{"formula": "V2C (111)/Pd2B (010) stack", "xc": "r2SCAN+rVV10", "interfacial work of separation [J m⁻²]": 3.86, "d_min (film–substrate) [Å]": 1.67, "contact potential Vc [eV]": -0.75}